TiMnO$_4$ [P2/c, #13] by r²SCAN+U -> density 4.75 g/cm³, energy above the convex hull of competing phases 28 meV atom⁻¹
NaCuO2 [C2/m] by r2SCAN -> density 4.32 g/cm³, cohesive energy per atom 3.82 eV/atom
BeScB [P$\bar{6}$2m, #189] by PBE -> density 3.16 g/cm³, energy above the convex hull of competing phases 165 meV atom⁻¹, cohesive energy per atom 5.03 eV/atom, electronic DOS g(E$_F$) 0.06 per eV per atom
Mn$_2$Co$_7$Se$_8$ [I$\bar{4}$m2, #119] by r2SCAN -> density 5.47 g/cm³, cohesive energy per atom 3.81 eV/atom
Gd$_2$O$_3$ [Fddd, #70] by PBE -> density 6.87 g/cm³, energy above the convex hull of competing phases 186 meV atom⁻¹, cohesive energy per atom 6.62 eV/atom [experiment: Gd2O3 (Ia-3): density = 7630 kg/m³]
ScMgAu [P-62m] by r2SCAN -> density 7.34 g/cm³, energy above the convex hull of competing phases -23 meV atom⁻¹, cohesive energy per atom 3.70 eV/atom, electronic DOS g(E$_F$) 0.79 per eV per atom
GaSr$_2$LiGe$_2$ [Fmmm, #69] by r2SCAN -> density 4.35 g/cm³, energy above the convex hull of competing phases 52 meV atom⁻¹, cohesive energy per atom 3.21 eV/atom, electronic DOS g(E$_F$) 0.38 per eV per atom
Ga$_2$Cu$_3$Mn$_3$ [P$\bar{6}$m2, #187] by r2SCAN -> density 7.66 g/cm³, energy above the convex hull of competing phases 99 meV atom⁻¹, cohesive energy per atom 3.47 eV/atom, electronic DOS g(E$_F$) 0.46 per eV per atom
TbH2Br [R-3m] by r²SCAN+rVV10 -> density 6.38 g/cm³, energy above the convex hull of competing phases -18 meV atom⁻¹
Eu2Pt2O7 [Fd-3m] by r²SCAN+rVV10 -> density 9.89 g/cm³, energy above the convex hull of competing phases -149 meV atom⁻¹, cohesive energy per atom 5.34 eV/atom, electronic DOS g(E$_F$) 0.41 per eV per atom
Fe5O8 [C2/m] by r2SCAN -> density 4.84 g/cm³, energy above the convex hull of competing phases 72 meV atom⁻¹, cohesive energy per atom 5.10 eV/atom
tetragonal BiOCl [P4/nmm] by rev-vdW-DF2 -> density 7.64 g/cm³, energy above the convex hull of competing phases -140 meV atom⁻¹ [experiment: density = 7.72 g/cm³ (tetragonal, 298 K)]
GaCo$_4$Fe$_5$ [P6$_3$/mmc, #194] by r2SCAN -> density 8.05 g/cm³, energy above the convex hull of competing phases 156 meV atom⁻¹, cohesive energy per atom 4.56 eV/atom, electronic DOS g(E$_F$) 0.45 per eV per atom
Li2PtH6 [Fm-3m] by r2SCAN -> density 4.77 g/cm³, energy above the convex hull of competing phases -52 meV atom⁻¹, cohesive energy per atom 2.96 eV/atom
Mn$_3$La$_2$P$_4$ [Ibam, #72] by r2SCAN -> density 5.22 g/cm³, energy above the convex hull of competing phases 58 meV atom⁻¹, cohesive energy per atom 4.51 eV/atom, electronic DOS g(E$_F$) 0.12 per eV per atom
FeO$_5$S [P4/n, #85] by r²SCAN+U -> density 3.73 g/cm³, electronic DOS g(E$_F$) 0.41 per eV per atom